Simulation summary

orthorhombic La4SiN2 in No. 63; r2SCAN meta-GGA; Re εr at 633 nm wavelength: 1.5; imaginary part of the dielectric function at 633 nm: 11